DFT results

Pr2Co3Al9 (Cmcm, no. 63)
functional: r2SCAN
E_form: -0.5 eV/atom

PtNbO2 (P-6m2)
functional: r2SCAN
volume: 12 Å³ per atom

(0001)-oriented ZrTa2B6 surface (P6/mmm, no. 191)
functional: r2SCAN
specific surface energy: 3.0 J/m²

LaO(O2) (Cmcm, no. 63)
functional: r²SCAN+rVV10
G: 44 GPa
Young's modulus of elasticity: 116 GPa

Ag2InGaTe4 (I-4)
functional: r²SCAN+rVV10
bulk modulus K: 47 GPa

Dy2O3 (P-3m1)
functional: r2SCAN
bulk modulus K: 158 GPa
observed: Dy2O3 (Mn2O3 type, Ia-3): bulk modulus = 150.62 GPa (polycrystal, 298 K, adiabatic, resonance)

tenorite (CuO)
functional: HSE06
calculated minimum direct band gap: 2.82 eV
density ρ: 6.09 g cm⁻³
E_hull (compound itself excluded from the hull): -164 meV per atom
observed: density = 6.4 g/cm³ (monoclinic, 298 K)

Na3MgP (P4/nmm, no. 129)
functional: r2SCAN
bulk modulus K: 15 GPa

HgCl2 (Cmce, no. 64)
functional: rev-vdW-DF2
density ρ: 5.27 g cm⁻³
E_hull (compound itself excluded from the hull): 9 meV per atom
observed: HgCl2 (orthorhombic, Pnma): density = 5.44 g/cm³ (298 K)

(110)-oriented TiMoGeSi3 surface (P4mm, no. 99)
functional: r2SCAN
specific surface energy: 1.8 J/m²

Na4GaVO4 (R-3m, no. 166)
functional: r2SCAN
transparency bandwidth above the lowest plasmon energy: 0.95 eV
C* (CIE L*C*h): 52
L*: 68
color coordinate a*: 12
b* component in CIE L*a*b* color space: 51
lowest plasma energy Ep over electric-field directions: 0.13 eV

AlTiBO5 (P21/c, no. 14)
functional: r²SCAN+U
E_form: -3.1 eV/atom

TmAuTe2 (C2/m, no. 12)
functional: r²SCAN+rVV10
density ρ: 8.84 g cm⁻³

Ca4RuSi (P4/nmm)
functional: r2SCAN
volume: 32 Å³ per atom

Cu2NiO3 (Pmmn, no. 59)
functional: r²SCAN+U
remark: without scattering by spins
BTE-calculated LTC along the a axis at 300 K using r2SCAN+U: 25.43 W/(m K)
b-axis lattice thermal conductivity κl at T = 300 K from Boltzmann transport theory at the r²SCAN+U level: 20.07 W/(m K)
κph ∥ c (300 K, BTE, r2SCAN with Hubbard U): 15.59 W/(m K)
largest eigenvalue of κ_lat (r2SCAN+U, phonon BTE, T = 300 K): 25.43 W/(m K)
average lattice thermal conductivity of the isotopically pure crystal at 300 K (BTE, r2SCAN+U): 20.74 W/(m K)

NaScTi2O6 (P312, no. 149)
functional: PBE0
volume: 14 Å³ per atom

Sn3Sb4 (R-3m, no. 166)
functional: vdW-DF3-opt2
volume: 30 Å³ per atom

Ba16ScGa7Nb8O48 (Fm-3m)
functional: r2SCAN
net spin moment: 0.0 μ_B/atom

Hf2Zr2CuAu (P4/mmm), (110) surface
functional: r2SCAN
specific surface energy: 1.9 J/m²

CuGaSi2As4 (I-4, no. 82)
functional: HSE06
E_form: -0.2 eV/atom

Mg7Si2Bi2 (R-3m, no. 166), temperature: 900, bands: hse06, carriers: holes, doping: 19
functional: phonons at Γ and the response to a field (r²SCAN)
low-frequency dielectric constant used as input to AMSET: 23.9
polar phonon effective energy ħω_eff: 31 meV

YTiRuO6 (C2/m, no. 12)
functional: derived from displacements and Berry phases for the dielectric response (r²SCAN)
lowest IR-active phonon frequency: 142 cm-1

V2O5 (Cc, no. 9)
functional: r²SCAN+D4
G: 28 GPa
Young's modulus of elasticity: 68 GPa

Cu2CdTiTe4 (P-42m, no. 111)
functional: r²SCANh
volume: 29 Å³ per atom